Simulation summary

When PbCd2SSe2 (Imm2, #44) is calculated with DFT (r2SCAN), the effective mass of electrons is 0.30 m_e.

We ran mBJ on ordered Sn0.5Si0.5O2 (R3m, #160) and found that its effective mass of electrons is 0.81 m_e.

We ran AM05 on Li2TaNbO6 (Imm2, #44) and found that its effective mass of electrons is 0.55 m_e.

We ran DFT (r2SCAN) on Ga4Al3SbAs6 (R3m, #160) (remark: doubtful: the gap is so narrow that the bands may be inverted) and found that its effective mass of electrons is 0.06 m_e.

When Zr2Pd2InBi (I-42d) is calculated with mBEEF (remark: doubtful), the effective mass of electrons is 0.58 m_e.

We ran hybrid DFT (HSE06) on β-Be3N2 (+3% biaxial (0001) strain at constant perpendicular cell length) and found that its effective mass of electrons is 0.34 m_e.

When C6H2B2Cl2Se4 (P-1, #2) is calculated with rVV10, the effective mass of electrons is 1.13 m_e.

When RbCaCO3F (P-6m2, #187) is calculated with r2SCAN+D3(BJ), the effective mass of electrons is 0.57 m_e.

When gamma-glycine (C2H5NO2) (P31) (at 2 GPa) is calculated with rVV10, the effective mass of electrons is 2.20 m_e.

When PSF3 (Pmn21, #31) is calculated with HLE17, the effective mass of electrons is 0.95 m_e.

We ran rVV10 on C10H16N4O4 (P21/c) (at 1 GPa) (remark: doubtful) and found that its effective mass of electrons is 7.53 m_e.

When Rb2LaBiSe4 (P2/m, #10) (at 1 GPa) is calculated with DFT-PBEsol (remark: doubtful), the effective mass of electrons is 0.32 m_e.